crystal & space group & system & functional & remark & result \\
\hline
amorphous Si28B24N54C8H10 cell representing SiBCN with 8 at.% H & - & reaction Si-N + CH3OH → Si-OCH3 + H-N of one molecule with one Si-N bond, at one 1.77 Å bond picked for a low transition state, with the attacked Si bonded to 3 N and 1 C, and the leaving N to 1 H, 1 B and 1 Si at angles of 108° and 146° to the bond, at the transition state & r2SCAN+rVV10 & the glass is a bond-switching model; other bonds change too & Bader charge on Si at the site of attack 2.95 e; partial charge (Bader) on the leaving N -1.92 e; Bader charge on the O atom of the molecule -1.32 e; Bader charge of the transferred hydrogen 0.67 e \\
AlN & - & Ca_Al, charge +1, spin 1, about Cs symmetry, nucleus: Al with 4 N at 1.85 to 1.91 Å, 1.91 Å from the atom with the most spin, mean of 2 alike & r2SCAN on HSE06 geometries & the isotropic part lacks core polarization & ²⁷Al isotropic hyperfine coupling constant -13.1 MHz; ²⁷Al anisotropic hyperfine constant b (A∥ = a + 2b) 0.28 MHz \\
amorphous oxide of In and Ga in the atomic ratio 2:1 & - & In atom (bonded to 5 O; 2.90 Å from the defect) at interstitial H (charge +1; as a hydroxyl; nearest metals In at 2.5 Å, In at 2.7 Å, Ga at 2.7 Å, In at 2.7 Å and In at 2.9 Å) & LAK on r2SCAN geometries & such values missed their lab check, which had only other elements; a learned potential made the glass & ¹¹⁵In quadrupolar coupling constant C_Q -268 MHz \\
the reaction HCOOH* → CHOH* + O* on Ru(0001) precovered with 2.9 tmm per nm² & - & 1.02 nm² cell, tmm: trimethylenemethane & r2SCAN+rVV10//rev-vdW-DF2 & not checked against measurements; an adsorbed state may be short-lived & reaction energy at infinite separation of the adsorbed species -0.16 eV \\
amorphous SiO2 with an amorphous HfO2 overlayer & - & Si atom (bonded to 4 O at 1.59 to 1.71 Å; 3.8 Å from the defect's centre; 0.9 Å into the amorphous SiO2 from the interface) at interstitial O (charge 0; 0.7 Å into the amorphous SiO2 from the interface) in a stack & r2SCAN ΔSCF on HSE06 geometries & atoms' shifts narrowly missed their lab check; one small model of the interface; includes a wider rearrangement of the stack; atoms move off their sites; the frozen core made Si's shifts 12% too large in test molecules & Si 2p CLS vs. mean BE inside defect-free a-SiO2 -0.50 eV \\
zinc-blende CdTe & F-43m & interstitial Pt, with chemical potentials relative to the elements of 0 eV for Pt & r2SCAN+rVV10 with HSE06 band edges & a lower state may be missing; not checked against measurements & ΔE_f(q = +2) with the Fermi energy at the VBM 1.08 eV; ΔE_f(q = +1) with the Fermi energy at the VBM 1.06 eV; ΔE_f(q = 0) with the Fermi energy at the VBM 1.51 eV; formation energy with the Fermi level at midgap 1.51 eV \\
amorphous HfO2 surface with F at an areal density of 6.7 atoms/nm² & - & Si atom (in Cl5Si2; bonded to 3 Cl and Si) of reacted Si2Cl6 (split into Cl5FSi2 (with F from the slab, on Hf) and Cl (on Hf)), adsorbed at an areal density of 0.84/nm² & r2SCAN+rVV10 & one small patch, and a learned potential made the glass; the surface is metastable, as it has a lower form; other products may be lower & length of the shortest silicon–chlorine bond 2.02 Å; maximum Si–Cl bond length 2.04 Å; Si–Si bond length 2.34 Å; z coordinate relative to the highest non-hydrogen atom of the slab without adsorbate 1.1 Å \\
lone platinum (Pt) atom on free-standing pristine monolayer 1H-WSe2, lattice stretched 2% in both in-plane directions & - & TS for passing through the sheet & r2SCAN+rVV10 & the top is a crossing of two electronic states & E_def of the sheet 5.63 eV \\
MgO & Fm-3m & N on O's site next to Na on Mg's site, charge +1, spin 1/2, about Cs symmetry, nucleus: Na with 5 O at 2.20 to 2.23 Å and 1 N at 2.70 Å, part of the defect, 2.7 Å from the atom with the most spin & DD-PBE0 on HSE06 geometries & this charge is never the stable one & e²qQ/h for ²³Na 5.73 MHz; atomic spin population (Voronoi partitioning) -0.001 electrons \\
wurtzite-structure AlN containing 12.5 at.% beryllium and 12.5 at.% titanium relative to total cations & - & no applied stress, one quasirandom Al36Be6Ti6N48 supercell, single-domain homogeneous reversal by way of the h-BN-type structure & r2SCAN+rVV10 & not checked against measurements & ferroelectric switching barrier 146.9 meV per formula unit; energy difference between the reversed and initial states at fixed dopant positions -1.0 meV per formula unit; ½ΔP on switching, c-axis component 129.9 μC/cm² \\
amorphous InGaZnO_x (In/Ga/Zn molar ratio 1/3/6) & - & O atom (neighbours Ga at 1.89 Å (which has 4 O), Zn at 2.00 Å (4 O), In at 2.15 Å (5 O), Zn at 2.16 Å (3 O); 2.4 Å from the defect) at an O vacancy (charge 0; the missing O was bonded to 1 Ga and 3 Zn; nearest metals Zn at 1.5 Å, Ga at 2.2 Å, Zn at 2.4 Å, Zn at 2.6 Å and Ga at 3.1 Å), broadening = 1 eV, energy calibrated to expt. ZnO peak & LAK with a full core hole on r2SCAN geometries & not checked against measurements; a learned potential made the glass; it may ionize in a larger cell & X-ray absorption cross-section σ at O K-edge peak 1 of 2 1.08 Mb; O K-edge XAS peak cross-section (peak 2 of 2) 0.48 Mb \\
amorphous InGaZnO_x (In/Ga/Zn molar ratio 1/4/1) & - & In atom (bonded to 6 O; 3.67 Å from the defect) at interstitial H (charge -1; as a hydroxyl; nearest metals Ga at 2.5 Å, Ga at 2.6 Å, In at 2.8 Å, Ga at 2.8 Å and Ga at 3.6 Å) & LAK on r2SCAN geometries & such values missed their lab check, which had only other elements; a learned potential made the glass; metals trap two of the electrons, and in HSE06 such forms are almost never as stable as charge +1 & ¹¹⁵In quadrupolar coupling constant C_Q -146 MHz \\
NbSi2 & No. 180 & dissolved Co, rich limits from the elemental reference phases or the onset of spontaneous vacancy formation, neglecting secondary compound phases & RPBE on r2SCAN geometries & not checked against measurements & equilibrium activation energy for diffusion by the interstitial mechanism, relative to its most stable site (Nb-rich limit) 2.83 eV; equilibrium activation energy for diffusion by the interstitial mechanism, relative to its most stable site (Si-rich limit) 2.92 eV \\
AlSb & F-43m & S on Sb's site at the Al core of the 30° Shockley partial, Burgers vector 1/6⟨112⟩, line along ⟨110⟩, glide plane (111), core structure: glide set, with its core atoms paired along the line, one defect per 17.5 Å of line & HSE06 on r2SCAN geometries & not checked against measurements & lowest-formation-energy charge state in the dislocation core, E_F at midgap 1 e; most stable charge state in the bulk with the Fermi level at mid-gap 1 e; Fermi level above the bulk VBM at which the defect in the bulk changes between charge states +1 and -1 1.42 eV \\
m-ZrO2 & - & Mg_Zr–Y_Zr complex, charge 0, spin 1/2, about C1 symmetry, nucleus: Zr with 7 O at 2.06 to 2.32 Å, 2.32 Å from the atom with the most spin & HSE & - & atomic spin population (Voronoi partitioning) -0.004 electrons; spin-up minus spin-down s occupation in the atom's PAW sphere -0.001 electrons; d-projected spin magnetization within the atom's PAW sphere -0.003 electrons \\
Ir(111), with a quarter layer of O in fcc hollows (2×2) & - & band of the symmetric Ir-O stretch of O bonded to two Ir and Ru (one mode per cell) at the reacting site after the step RuCp2 → Ru(C5H5)* + C5H5*, 1.0 nm² cell & rev-vdW-DF2 & the product may have lower forms & mean internuclear distance r of the bonds taking part in the stretch 2.108 Å \\
the reaction SiCl4* → SiCl3* + Cl* on Ni/Si-terminated NiSi(111) precovered with 0.6 iPr-dad per nm² & - & 1.54 nm² cell, iPr-dad: 1,4-diisopropyl-1,4-diazabutadiene & harmonic transition-state theory on rev-vdW-DF2 & this method missed its lab check on clean surfaces' barriers; the saddle is mainly another motion than the bond's breaking; may be too fast, as any rise to the separated fragments isn't counted & log10 of the rate constant of the forward reaction in s⁻¹ at 200 °C 8.5; log10 of the rate constant of the forward reaction in s⁻¹ at 300 °C 9.2; log10 of the rate constant of the forward reaction in s⁻¹ at 400 °C 9.6; base-10 logarithm of the reaction probability per incident gas molecule at 300 °C, if not blocked by the layer -2.5 \\
amorphous InGaZnO4 of low density (4.75 g/cm³) & - & hydroxyl's O at interstitial H (charge +1) & r2SCAN with a full core hole & such values missed their lab check; a learned potential made the glass; some sites aren't minima in HSE06; some sites include a lasting rearrangement of the glass & ΔE_onset at the O K absorption edge (same atom, with defect minus without), mean over the 3 sites with 2 In + 1 Ga coordination 1.80 eV; shift of the O K-edge absorption onset relative to the same atom without the defect, mean over the 3 sites bonded to 3 In 2.21 eV; ΔE_onset at the O K absorption edge (same atom, with defect minus without), mean over the 3 sites with 1 In + 1 Ga coordination 1.88 eV; O K-edge XAS onset shift versus the same atom in the defect-free cell, averaged over 4 sites with 1 In, 1 Ga and 1 Zn neighbours 2.00 eV; ΔE_onset at the O K absorption edge (same atom, with defect minus without), mean over the 7 sites with 1 In + 2 Zn coordination 1.94 eV \\
reaction of Si(NHSiH3)(NH2)2-NH2 (Si3N4 cluster model) with two HF in water to break the Si–N bond & - & with 3 extra water molecules treated explicitly, 1 mol L⁻¹ preassembled etchant, via an associative pathway & r2SCAN-D4/SMD//B3LYP-D4 & this method missed its lab check; ωB97M-V's Si-N barriers are far below those from measured etch rates & largest free energy barrier at 25 °C measured from the reactants or any preceding on- or off-pathway minimum 42.2 kJ/mol; decadic logarithm of the Eyring–Polanyi rate per bond in s⁻¹ at 25 °C with the pre-formed etchant complex at 1 mol dm⁻³ 5.4 \\
reaction AlH2(iPr-amd)* → AlH(iPr-amd)* + H* on Al-terminated NiAl(100) & - & iPr-amd: N,N'-diisopropylacetamidinate & harmonic transition-state theory on RPBE//rev-vdW-DF2 & the barrier may be far too high, as the path may not begin at the reactant's lowest pose & log10 of the rate constant of the forward reaction in s⁻¹ at 200 °C 8.7; log10 of the rate constant of the forward reaction in s⁻¹ at 300 °C 9.5; log10 of the rate constant of the forward reaction in s⁻¹ at 400 °C 10.1; log10(k_rev/s⁻¹) at 300 °C, per site at unit coverages 6.9; log10 of the reactive sticking coefficient at 300 °C -4.2 \\
an SnS-type monolayer of SnS & - & at +2% strain along the armchair axis with the other axis held, in a form that is relaxed from a start with the two planes slid opposite ways, and the metals close together between the chalcogens, on the polar form's lattice & GGA-PBEsol & not checked against measurements & total-energy difference E − E(polar) 384.29 meV per 4-atom cell \\
amorphous oxide of Ga and Zn in the atomic ratio 2:1 & - & O atom (bonded to 2 Ga and 1 Zn at 1.82 to 2.05 Å) (the higher in coupling of 2 such), defect-free, melt-quenched sample 4 & r2SCAN with semicore states & such values missed their lab check; a learned potential made the glass; the sign means little, as η is near 1 & NQCC C_Q for ¹⁷O 5.02 MHz \\
homogeneous gas reaction in which HfH2Cl2 and AlH3 swap ligands to yield HfH3Cl and AlH2Cl & - & - & PW6B95-D3(BJ)//ωB97X-D3(BJ) & not checked against measurements & H(products) − H(reactants) at 298 K 56.9 kJ/mol \\
GaAs & No. 216 & P on Ga's site at the Ga core of the 30° Shockley partial, Burgers vector 1/6⟨112⟩, line along ⟨110⟩, glide plane (111), core structure: glide set, with its core atoms paired along the line, one defect per 16.0 Å of line & HSE06 on r2SCAN geometries & the same calculation in r2SCAN missed its lab check in Si; includes the potential of a charged line, which depends on the cell & E_b to the dislocation (E_b > 0 attractive), E_F − E_VBM = 0.42 eV 1.68 eV; E_b to the dislocation (E_b > 0 attractive), E_F − E_VBM = 1.27 eV 1.44 eV \\